| Crystal | Symmetry | Theory | Formation energy [eV/atom] |
|---|---|---|---|
| CsS₃Cl | R3m | AM05 | -0.50 |